DFT results

Within DFT-PBE, TaC in I4/mmm, no. 139 ((001) biaxial strain, ε∥ = -1.6%) is found to have a near-Fermi-level density of states (DOS, window half-width ≈ 0.4 eV) of 0.306 states/eV per atom. Ba2RuNbO6 in P4/mmm, no. 123 was studied in DFT-PBE, where its near-Fermi-level density of states (DOS, window half-width ≈ 0.4 eV) equals 0.300 states/eV per atom, its spin polarization near the Fermi level equals -24.98 % and its highest spin magnetic moment among all atomic sites equals 0.888 μ_B. Cl_{Se} (site 1 of 6) in ordered PtS0.5Se1.5 in P3m1, no. 156 (1 out of 18) was studied in GFN1-xTB (tight binding), where its near-Fermi-level density of states (DOS, window half-width ≈ 0.4 eV) equals 0.331 states/eV per atom. ordered Hf0.75Zr0.25N in Cm, no. 8 was studied in DFT-PBE, where its near-Fermi-level density of states (DOS, window half-width ≈ 0.4 eV) equals 0.256 states/eV per atom. Mg_{In} (site 5 of 6) in In6Al2N7As in Cm, no. 8 (1 out of 12) was studied in DFT (LDA), where its near-Fermi-level density of states (DOS, window half-width ≈ 0.4 eV) equals 0.042 states/eV per atom. Within RPBE, a 2D sheet of HfTaS2Se2 (remark: doubtful) is found to have a near-Fermi-level density of states (DOS, window half-width ≈ 0.4 eV) of 0.364 states/eV per atom. Within DFT-r2SCAN, HfNbS4 in P-3m1, no. 164 is found to have a near-Fermi-level density of states (DOS, window half-width ≈ 0.4 eV) of 0.327 states/eV per atom. Within PBE+D3(BJ), Au3Cu3In2Sn in P3m1 is found to have a near-Fermi-level density of states (DOS, window half-width ≈ 0.4 eV) of 0.342 states/eV per atom. Within revTPSS, antiperovskite Ti3InC is found to have a near-Fermi-level density of states (DOS, window half-width ≈ 0.4 eV) of 0.703 states/eV per atom. Within DFT-PBEsol, Br_{S} (site 2 of 2) in In2S2Se in Cc, no. 9 (25% Br-doped) (remark: doubtful) is found to have a near-Fermi-level density of states (DOS, window half-width ≈ 0.4 eV) of 0.317 states/eV per atom. WReO6 in Pmma, no. 51 was studied in revPBE, where its near-Fermi-level density of states (DOS, window half-width ≈ 0.4 eV) equals 0.132 states/eV per atom. A 2D sheet of Pd5AlI2 was studied in DFT-PBEsol (remark: doubtful), where its near-Fermi-level density of states (DOS, window half-width ≈ 0.4 eV) equals 0.432 states/eV per atom. O_{i}⁰ in WC-type NbN in P-6m2, no. 187 (36-atom supercell) was studied in DFT-r2SCAN, where its near-Fermi-level density of states (DOS, window half-width ≈ 0.4 eV) equals 0.079 states/eV per atom. Within DFT-PBE, Va_{W}⁰ in W2MoGe2Si4 in Imm2, no. 44 (27-atom supercell) is found to have a near-Fermi-level density of states (DOS, window half-width ≈ 0.4 eV) of 0.182 states/eV per atom. Within DFT-PBEsol, Nb_{Ta} (11-fold site) in Ti2TaCo3 in Cm, no. 8 (16.7% Nb-doped) is found to have a near-Fermi-level density of states (DOS, window half-width ≈ 0.4 eV) of 1.005 states/eV per atom. TaNb2C3 in Immm, no. 71 was studied in DFT-PBE, where its near-Fermi-level density of states (DOS, window half-width ≈ 0.4 eV) equals 0.355 states/eV per atom. Va_{Li}⁰ in LiZn3 in P63/mmc, no. 194 (24-atom supercell) was studied in DFT-PBEsol (remark: doubtful), where its near-Fermi-level density of states (DOS, window half-width ≈ 0.4 eV) equals 0.233 states/eV per atom. Within rVV10, Al4Ga2As3I3 in Cm, no. 8 is found to have a near-Fermi-level density of states (DOS, window half-width ≈ 0.4 eV) of 0.250 states/eV per atom. Fe3Ru in Pm-3m, no. 221 was studied in revPBE (remark: doubtful), where its near-Fermi-level density of states (DOS, window half-width ≈ 0.4 eV) equals 1.520 states/eV per atom. Pd_{Pt} in PtIn2 in Fm-3m, no. 225 (1 out of 8) was studied in DFT-PBE, where its near-Fermi-level density of states (DOS, window half-width ≈ 0.4 eV) equals 0.418 states/eV per atom. Pt_{Ti} in a sheet of TiOBr (25% Pt-doped) was studied in DFT-PBEsol (remark: doubtful: the average over energy may be far from the value at the Fermi level itself, and can even change the other way), where its near-Fermi-level density of states (DOS, window half-width ≈ 0.4 eV) equals 0.178 states/eV per atom. Rh was studied in DFT (LDA), where its near-Fermi-level density of states (DOS, window half-width ≈ 0.4 eV) equals 1.441 states/eV per atom. Within GFN1-xTB (tight binding), Va_{Nb}⁰ (12-fold site) in Nb5Se4 in I4/m, no. 87 (27-atom supercell) is found to have a near-Fermi-level density of states (DOS, window half-width ≈ 0.4 eV) of 1.388 states/eV per atom. Within DFT-PBE, In2NAs in P3m1, no. 156 is found to have a near-Fermi-level density of states (DOS, window half-width ≈ 0.4 eV) of 0.146 states/eV per atom. Within DFT-PBE, B_{i}⁰ in AlCu in P-6m2, no. 187 (36-atom supercell) is found to have a near-Fermi-level density of states (DOS, window half-width ≈ 0.4 eV) of 0.272 states/eV per atom. Within PW91, rock-salt InN in Fm-3m is found to have a near-Fermi-level density of states (DOS, window half-width ≈ 0.4 eV) of 0.024 states/eV per atom. Within DFT-PBEsol, C_{N} in TiN (1 out of 16) is found to have a near-Fermi-level density of states (DOS, window half-width ≈ 0.4 eV) of 0.404 states/eV per atom. A neutral S vacancy (site 5 of 7) in TaW3S7Se in P3m1 (36-atom cell) was studied in PBE+D3(BJ), where its near-Fermi-level density of states (DOS, window half-width ≈ 0.4 eV) equals 0.213 states/eV per atom. Au2Bi in Fd-3m, no. 227 was studied in DFT-PBEsol (remark: doubtful), where its near-Fermi-level density of states (DOS, window half-width ≈ 0.4 eV) equals 0.220 states/eV per atom. Within r²SCAN+D3(BJ), 2H-TaSe2 in P63/mmc (remark: doubtful) is found to have a near-Fermi-level density of states (DOS, window half-width ≈ 0.4 eV) of 0.623 states/eV per atom. Within PBE+D3(BJ), ScVSe2Te2 in P-6m2, no. 187 is found to have a near-Fermi-level density of states (DOS, window half-width ≈ 0.4 eV) of 0.573 states/eV per atom, a spin polarization near the Fermi level of -13.32 % and a highest spin magnetic moment among all atomic sites of 0.880 μ_B. Within DFT-r2SCAN, Va_{Mo}⁰ in MoB4 in Immm, no. 71 (40-atom supercell) is found to have a near-Fermi-level density of states (DOS, window half-width ≈ 0.4 eV) of 0.166 states/eV per atom.